Calculated properties

PBEsol run on antipolar orthorhombic (Pbca) HfO2 with La on 6.25% of the cation sites and compensating vacancies on 1.56% of the O sites, clamped to the polar phase's (111) plane at -3% biaxial strain, in its own lowest orientation, one quasi-random Hf30La2O63 cell (remark: not checked against measurements) finished: pseudocubic short-axis length = 4.964 Å, intermediate edge length of the pseudocubic cell = 5.031 Å, longest pseudocubic lattice parameter = 5.194 Å
HSE06 run on (La, Mo) co-doped monoclinic ZrO2 (P21/c) with 12.5% La and 6.25% Mo on the cation sites, σ = 0, single SQS configuration, Zr26La4Mo2O64 (remark: not checked against measurements; the monoclinic phase is strongly distorted) finished: pseudocubic short-axis length = 5.177 Å, intermediate edge length of the pseudocubic cell = 5.224 Å, longest pseudocubic lattice parameter = 5.496 Å